DFT results

Within WC, a two-dimensional structure of WSSe (R3m) (1-layer slab) (remark: doubtful) is found to have an EA of 3.40 eV.
The Sn_Sb defect (site 4 of 4) in ordered InP₀.₂Sb₀.₈ (R3m) (1-in-12 replacement) was studied in PBEsol+D3(BJ), where its D(E) averaged from about 0.4 eV below to about 0.4 eV above EF equals 0.136 states/eV per atom.
Within vdW-DF2, ordered In₀.₅Ga₀.₅Sb₀.₅As₀.₅ (R3m) (remark: doubtful: it includes the strain energy of another functional's geometry) is found to have a formation enthalpy of -0.11 eV atom⁻¹.
the ordered GaP₀.₈Sb₀.₂ (100) surface (I4̄m2) (film thickness 3.9 Å) was studied in SevenNet-0 (machine-learned potential), where its E_surf equals 0.47 J m⁻².